DFT results

At the PBEsol + Boltzmann transport level, Si-terminated fluorite CoSi2(111) under a graphene monolayer (cut leaving the top layer 0.77 Å over a (Co) layer, lateral cell area 147 Å²) (remark: the same calculation in r2SCAN missed its lab check on pure metals) shows a diffuseness 1 - p of electron scattering (share of drift momentum lost, 0 if specular) of 0.336 and an added resistivity times thickness per surface of a thick film of 6.25 μΩ cm nm.
According to PBEsol + spin-orbit coupling + Boltzmann transport, bcc W(110) with one surface W vacancy per cell (surface cell area 114 Å²) (remark: the same calculation in r2SCAN missed its lab check) has a diffuseness 1 - p of electron scattering (share of drift momentum lost, 0 if specular) of 0.457, an added resistivity times thickness per surface of a thick film (averaged over current directions) of 7.20 μΩ cm nm, an added resistivity times thickness per surface of a thick film (current along [001]) of 7.81 μΩ cm nm, an added resistivity times thickness per surface of a thick film (current along [1-10]) of 6.60 μΩ cm nm, a diffuse-scattering cross-section per defect of 44.3 Å² and a rise in resistivity times thickness over the clean surface's, scaled to one defect per nm² of 6.98 μΩ cm nm.
According to LAK + Boltzmann transport, fcc Cu(110) under a thin melt-quenched Ta layer (layer of 26 atoms per nm², mean of 2 samples, 108 Å² surface cell) (remark: the same calculation in r2SCAN missed its lab check; a learned potential made the layer; so thin a layer can crystallize, which makes the result depend on the cell) has a diffuseness 1 - p of electron scattering (share of drift momentum lost, 0 if specular) of 1.000, an added resistivity times thickness per surface of a thick film (averaged over current directions) of 13.19 μΩ cm nm, an added resistivity times thickness per surface of a thick film (current along [1-10]) of 13.13 μΩ cm nm and an added resistivity times thickness per surface of a thick film (current along [001]) of 13.25 μΩ cm nm.
At the LAK + Boltzmann transport level, Si-terminated C54 TiSi2(010) with 8.0 O atoms per nm², deposited at random and annealed (mean of 2 samples, cut with its top layer 0.72 Å above the next (Ti) layer, 163 Å² surface cell, with a the shortest axis and c the longest) (remark: the same calculation in r2SCAN missed its lab check on pure metals; the bare face reconstructs in this cell) shows a diffuseness 1 - p of electron scattering (share of drift momentum lost, 0 if specular) of 0.780, an added resistivity times thickness per surface of a thick film (averaged over current directions) of 15.10 μΩ cm nm, an added resistivity times thickness per surface of a thick film (current along [100]) of 14.24 μΩ cm nm and an added resistivity times thickness per surface of a thick film (current along [001]) of 16.00 μΩ cm nm.